First-principles data

- Bi1 Cu1 O6 V1 in P-1: r2SCAN+rVV10 largest atomic moment 0.79 μB, magnetisation 0.00 T, lead of parallel spins over the best other order -13 meV per magnetic atom